tetragonal molybdenum disilicide (MoSi<sub>2</sub>) in I4/mmm, No. 139, Be solute, rich limits from the elemental reference phases or the onset of spontaneous vacancy formation, neglecting secondary compound phases by RPBE on r2SCAN geometries (remark: the same calculation in r2SCAN missed its lab check; may not be converged with the cell's size; this route is in doubt) -> equilibrium activation energy of diffusion by Si vacancies, from its most stable site (Mo-rich) 2.42 eV, equilibrium activation energy of diffusion by Si vacancies, from its most stable site (Si-rich) 3.11 eV
cubic gallium antimonide (GaSb) in F-43m, No. 216, under uniaxial tension along [110], all other stress components relaxed by r2SCAN -> strain energy (at 1% tensile strain) 0.8 meV/atom, strain energy (at 2.5% tensile strain) 4.7 meV/atom, strain energy (at 5% tensile strain) 18.0 meV/atom, strain energy (at 7.5% tensile strain) 38.2 meV/atom, strain energy (at 10% tensile strain) 64.2 meV/atom, strain energy (at 12.5% tensile strain) 94.6 meV/atom
adsorbate-free Co(0001), C atom (in C2H6Al; bonded to 3 H and Al; C-Al 1.95 Å) of the adsorbed product of the step AlHMe2 → AlMe2* + H*, adsorption density 1.19 nm⁻² by RPBE ΔSCF on r2SCAN+rVV10 geometries (remark: its lab check passed, but had no case like this; the product may have lower forms) -> core-level C 1s binding energy (from the Fermi level, calibrated to one measured line) 283.30 eV
amorphous phase of In-Ga-Zn-O with 3:1:2 cation stoichiometry, Zn atom (with a share of the trapped electrons; neighbours O at 1.92, 2.08 and 2.21 Å; nearest metal Ga at 2.47 Å; 2.64 Å from the defect) at interstitial H (charge -1; as a hydroxyl; nearest metals Ga at 2.3 Å, Zn at 2.6 Å, In at 2.7 Å, Ga at 2.8 Å and In at 2.8 Å) by LAK ΔSCF on r2SCAN geometries (remark: not checked against measurements; a learned potential made the glass; it may ionize in a larger cell; metals trap two of the electrons, and in HSE06 such forms are almost never as stable as charge +1; without the cell's charged background, about 0.2 eV higher per unit of positive charge) -> core-level Zn 2p binding-energy shift (relative to its element's mean in the defect-free film) -0.26 eV
amorphous In-Zn oxide (In:Zn = 1:2), Zn atom (bonded to 4 O; 3.56 Å from the defect) at an O vacancy (charge +2; the missing O was bonded to 1 In and 3 Zn; nearest metals Zn at 1.9 Å, Zn at 2.3 Å, In at 2.3 Å, Zn at 2.6 Å and Zn at 2.9 Å) by r2SCAN (remark: such values missed their lab check; a learned potential made the glass) -> quadrupole coupling C_Q of ⁶⁷Zn 19.6 MHz, field-gradient asymmetry η 0.42
amorphous phase of In-Ga-Zn-O with 1:1:2 cation stoichiometry, In atom (bonded to 5 O; 2.73 Å from the defect) at an O vacancy (charge +2; the missing O was bonded to 1 In and 2 Zn; nearest metals Zn at 2.0 Å, Zn at 2.4 Å, In at 2.7 Å, Ga at 3.1 Å and Ga at 3.5 Å) by LAK on r2SCAN geometries (remark: such values missed their lab check, which had only other elements; a learned potential made the glass) -> quadrupole coupling C_Q of ¹¹⁵In -403 MHz
gas-phase oxidative insertion of Rh(Me-amd)(CO)<sub>2</sub> into HI to form RhH(Me-amd)I(CO)<sub>2</sub>, Me-amd: N,N'-dimethylacetamidinate by transition-state theory with Eckart tunneling on ωB97M-V//ωB97X-D3(BJ) (remark: this method missed its lab check on rates; may be far slower at low pressure) -> log10 of the rate constant in cm³ molecule⁻¹ s⁻¹ (100 °C, high-pressure limit) -16.6, log10 of the rate constant in cm³ molecule⁻¹ s⁻¹ (200 °C, high-pressure limit) -16.0, log10 of the rate constant in cm³ molecule⁻¹ s⁻¹ (300 °C, high-pressure limit) -15.7, log10 of the rate constant in cm³ molecule⁻¹ s⁻¹ (400 °C, high-pressure limit) -15.4
low-density a-InGaZnO<sub>4</sub> model with ρ = 5.53 g·cm⁻³, Ga atom (neighbours O at 1.84, 1.84, 1.84 and 1.85 Å; nearest metal Zn at 2.98 Å; 3.2 Å from the defect) at interstitial H (charge +1; as a hydroxyl; nearest metals In at 2.7 Å, In at 2.8 Å, In at 3.0 Å, Ga at 3.2 Å and Ga at 3.3 Å) by HSE06 ΔSCF on r2SCAN geometries (remark: not checked against measurements; a learned potential made the glass; includes a lasting rearrangement of the glass; without the cell's charged background, about 0.2 eV higher per unit of positive charge) -> core-level Ga 2p binding-energy shift (relative to its element's mean in the defect-free film) 0.09 eV
SiI<sub>2</sub>OC(CH<sub>3</sub>)(CHC(CH<sub>3</sub>)(O))(ads) → SiIOC(CH<sub>3</sub>)(CHC(CH<sub>3</sub>)(O))(ads) + I(ads) on CoSi<sub>2</sub>(110) (Co/Si-terminated) by RPBE//rev-vdW-DF2 (remark: not checked against measurements) -> reaction energy (each species adsorbed separately) -0.22 eV
individual Ga atom on the (100) surface of Cu by transition-state theory on r2SCAN+rVV10 (remark: this method missed its lab check on barriers; the prefactor is assumed, and may be tenfold off) -> rate per path of exchange with a surface atom (25 °C) 0.15 s⁻¹, rate per path of exchange with a surface atom (100 °C) 74 s⁻¹, rate per path of exchange with a surface atom (250 °C) 90000 s⁻¹, rate per path of exchange with a surface atom (400 °C) 4.6e+06 s⁻¹
cubic boron nitride (BN) in F-43m, No. 216, Ar interstitial by DD-RSH-CAM -> distance from the Ar atom to its nearest neighbour, N (charge +2) 1.68 Å, distance from the Ar atom to its nearest neighbour, B (charge +1) 1.58 Å, distance from the Ar atom to its nearest neighbour, B (charge 0) 1.48 Å, distance from the Ar atom to its nearest neighbour, B (charge -2) 1.58 Å
cubic scandium oxide in Ia-3, No. 206, Li on the Sc site, 8a site, CN = 6 (O), d<sub>avg</sub> = 2.12 Å by r2SCAN with HSE06 band edges + a polaron self-interaction correction (remark: the host's gap may be too narrow; the carriers probably lie mostly on the host's atoms) -> transition level above valence band (-1/-2) 1.32 eV, transition level below conduction band (-1/-2) 4.38 eV
amorphous Ga-Zn-O with Ga:Zn = 2:1, Ga atom (with a share of the trapped electrons; neighbours O at 1.87, 1.92 and 1.98 Å; nearest metal Ga at 2.56 Å; 1.45 Å from the defect) at an O vacancy (charge 0; the missing O was bonded to 2 Ga and 1 Zn; nearest metals Ga at 1.4 Å, Ga at 1.6 Å, Zn at 2.4 Å, Ga at 3.1 Å and Ga at 3.3 Å) by r2SCAN ΔSCF (remark: not checked against measurements; a learned potential made the glass) -> core-level Ga 2p binding-energy shift (relative to its element's mean in the defect-free film) -0.15 eV
cubic gallium phosphide, Cr on the Ga site, net charge: -1, number of unpaired electrons: 4 by HSE06 (partly with r2SCAN force constants) + T-matrix (remark: not checked against measurements; the defect's scattering is probably a little low; a charged defect's resonance can depend on the cell's size; leaves out scattering by the defect's spin or reorientation; rough, as its electronic state depends on the k-points) -> lowest resonant phonon-scattering frequency (sharp or broad, from the scattering phase shifts) 1.8 THz
zinc-blende Si<sub>0.5</sub>Ge<sub>0.5</sub>, P on the Si site paired with a Si-site vacancy, ordered alloy, total magnetic moment 2 μB for q = -1 and 1 μB for q = -2 by DD-r2SCAN (remark: the same atoms are lower as another defect; the spin is unsure) -> mass-weighted displacement ΔQ between the charge states (-1/-2) 3.31 amu^½ Å, largest displacement of an atom between the charge states (-1/-2) 0.20 Å
adsorbate-free Rh(111), O atom (in CO; bonded to C; one of 2 alike) of the adsorbed product of the step Co(C5H5)(CO)* → Co(C5H5)* + CO* (earlier: CoCp(CO)2 dissociates at its bond to CO), adsorption density 1.01 nm⁻² by PBEsol ΔSCF on r2SCAN+rVV10 geometries (remark: not checked against measurements; may be in another magnetic state; the product may have lower forms) -> core-level O 1s binding-energy shift (relative to O bonded to C in gaseous CoCp(CO)2, after adding the adsorbate-free surface's work function) -3.29 eV
In_Cu substitutional defect in amorphous Cu<sub>50</sub>Ta<sub>50</sub>, site-averaged by PBEsol on r2SCAN geometries (remark: not checked against measurements; a learned potential made the glass; only 2 sites gave a value) -> substitution energy (against bulk In and bulk Cu) 0.58 eV
cubic zirconium carbide (ZrC) in Fm-3m, No. 225, vacancy-mediated Ag diffusion, substitutional on the C site, paired with V_C by RPBE on r2SCAN geometries (remark: not checked against measurements; activation energies built on it missed their lab check) -> migration barrier (in all three dimensions) 3.14 eV, top of the highest hop in which the guest moves (above the lowest guest-vacancy pair) 1.94 eV
wurtzite gallium nitride in P6<sub>3</sub>mc, No. 186, O on the N site paired with a Ga-site vacancy, spin magnetic moments of 2 and 1 μB in charge states 0 and -1, respectively by HSE06 (remark: the spin is unsure; the carrier moves to other atoms on the way, and a lower barrier may exist; the carrier changes its orbital on the way; such barriers missed their lab check, and real ones can be far lower) -> Marcus capture barrier (hole capture at charge -1) 0.38 eV
hydroxylated α-Al<sub>2</sub>O<sub>3</sub>(0001) slab bearing 15.3 bridging OH per square nanometer of surface, band of the umbrella of CH3 bonded to Si (3 modes per cell) at the reacting site before the step O-SiMe3* + TiCl4 → O-TiCl3* + SiMe3Cl (earlier: SiMe3(NMe2) binds at O-H and loses NMe2 as HNMe2), 1.4 nm² supercell by r2SCAN+rVV10 (remark: such values missed their lab check in r2SCAN+rVV10) -> harmonic wavenumber of the band's lowest mode 1237 cm-1, harmonic wavenumber of the band's highest mode 1257 cm-1, harmonic wavenumber (as seen by a field normal to the surface) 1255 cm-1, harmonic wavenumber (as seen by a field parallel to the surface) 1242 cm-1
a free-standing (100) film of 6 cation layers cut from polar orthorhombic (Pca21) ZrO2, polar axis c, 1×2 cell, bare, doped with 1 Mg for Zr and 1 O vacancy per 51 Å² cell, dopants in the outermost cation layer by r2SCAN+rVV10 (remark: this method missed its lab check; the doped film is only metastable; the doped film is only metastable with the dopants in the middle; includes a rearrangement of a face with the dopants in the middle) -> segregation energy from the film's middle (negative if favorable) -1.308 eV per Mg
anatase TiO<sub>2</sub>/SnO<sub>2</sub> (100) superlattice, 2 and 1 cation planes in turn, stress-free, space group Imma by r2SCAN+rVV10 (remark: not checked against measurements) -> share of O in the valence band edge 0.96, share of Ti in the conduction band edge 0.94, share of O in the conduction band edge 0.05
Ru diffusion along the coincidence interface of Cu(111) with Ta-terminated WC-type TaN(0001), matched at 4:3 surface cells, rotated by 30°, TaN strained by -0.6% and -0.6% by PBEsol (remark: the same calculation in r2SCAN missed its lab check; an idealized interface; may depend on the cell's width) -> activation energy including any defect formation (along [-101]) 1.89 eV, activation energy including any defect formation (along [1-21]) 1.89 eV, activation energy in the easiest direction minus the bulk's -0.68 eV, activation energy in the easiest direction minus the bulk's, plus the segregation energy -1.70 eV
otherwise hydrogen-covered silicon (110) face, band of the Si-H stretch of SiH bonded to Ge and two Si (one mode per cell) beside the reacting site before the step AsH3(g) → AsH2* + H* (at two bonded surface atoms (bare Ge and bare Ge)), 1.3 nm² supercell by PBEsol -> harmonic wavenumber 2061 cm-1